Calculations on monoclinic Y2AlN (C2/m) with r2SCAN yield a density of states within about 0.4 eV of the Fermi level of 0.462 states/eV per atom and a highest zone-centre vibration of the computed cell of 403.9 cm⁻¹.

With r2SCAN, we obtain for rhombohedral ZnGa4P4S (R3m) a lowest optical phonon at the zone centre (negative if imaginary) of 57.56 cm⁻¹, a mean electronic relative permittivity of 8.531 and a long-wavelength refractive index (mean over directions) of 2.921.

With r²SCAN+SOC, we obtain for Mg4RhPd (P4/mmm) (remark: doubtful: it includes the strain energy of another functional's geometry) an energy of formation of -0.48 eV/atom.

Calculations on orthorhombic Na2InI3 (Immm) with r2SCAN yield a hole mass (harmonic mean over directions) of 0.533 m_e.

Calculations on BaCdOPo (P63mc) (+0.75% biaxial strain in the (10-10) plane) with HSE06 yield a calculated band gap of 1.43 eV.

With LDA, we obtain for rhombohedral Y2AsTe (R-3m) a density of states within about 0.2 eV of the Fermi level of 0.360 states/eV per atom and a mean Fermi velocity of 6.455 10⁵ m/s.

Calculations on PbTi2SnO6 (Amm2) (+2.4% biaxial strain in the (001) plane) with r2SCAN yield a static permittivity of 49.5.

With PET-OMat-S (machine-learned potential), we obtain for trigonal CaLu2S3 (P-3m1) a volume of 20.6 Å³/atom.

With AM05, we obtain for tetragonal CaCuAl (P4/nmm) a calculated band gap of 0.00 eV.

With PBEsol, we obtain for tetragonal ScZr3Al2 (P-4m2) a calculated band gap of 0.00 eV.

With PBEsol, we obtain for AuCu4In (F-43m) a volume of 13.8 Å³/atom.

With LDA, we obtain for PtCu3Ag2 (P-3m1) a volume of 13.5 Å³/atom.